First-principles data

Within DFT (PBEsol), hexagonal Al4SiC4 (P6_3mc) (uniaxial strain ∥ [11-20]: +1.5%) is found to have an ε(0) of 16.

tetragonal ScInAl2N4 (P-4m2) was studied in hybrid DFT (HSE06), where its heat of formation equals -1.1 eV atom⁻¹.

Within DFT (r2SCAN), MgZn2S3 (Imm2) is found to have a heat of formation of -1.2 eV atom⁻¹.

trigonal Hg4OTe3 (P3m1) was studied in vdW-DF2, where its atomic volume equals 35 A^3/atom.

Within HISS, rhombohedral GeBi2SeTe3 (R3m) ((11-20) plane strained biaxially by +3.6%) is found to have a theoretical VBM–CBM gap of 0.3 eV.

Re4S4TeSe3 (R3m) was studied in DFT (PBEsol), where its atomic volume equals 19 A^3/atom.

PbMgBiH (P4/nmm) was studied in SevenNet-l3i5 (machine-learned potential) (remark: without LO-TO splitting), where its highest Γ-point phonon frequency equals 220 cm-1.

BaZnGa2Al (I-4m2) (+2% uniaxial strain along [001], other dimensions held) was studied in hybrid DFT (HSE06), where its theoretical VBM–CBM gap equals 0.0 eV.

rhombohedral Ta2Mn3Si (R-3m) was studied in SevenNet-l3i5 (machine-learned potential) (remark: without LO-TO splitting), where its highest Γ-point phonon frequency equals 438 cm-1.

Within DFT (PBEsol), monoclinic MoTiSiGe3 (C2) is found to have a heat of formation of -0.4 eV atom⁻¹.

monoclinic TaW2MoP4 (C2) was studied in DFT (PBEsol), where its theoretical VBM–CBM gap equals 0.0 eV.

Within PET-OMAD-S (machine-learned potential), CuAl2-type In2Cu (I4/mcm) is found to have a lowest optical-branch frequency at the BZ center (negative for an imaginary mode) of 68.90 cm-1.